DFT results

Hg2SiO4 (space group Fddd), freestanding sheet, 1L
functional: PBE+D3(BJ)
electron affinity (EA): 3.86 eV

HfZrN2 (space group P-6m2)
functional: DFT (PBE)
remark: doubtful
⟨v_F⟩: 5.674 10⁵ m/s

scandium aluminate perovskite, point defect Hf_Sc, 25% Hf doping
functional: mBJ
maximum site-projected spin moment: 0.395 μB

PtPdTe4 (space group P2_1/c), (0 0 1) surface, 6.6 Å thick film
functional: DFT (PBE)
remark: doubtful: it includes the strain energy of another functional's geometry
surface energy σ: 0.09 J/m^2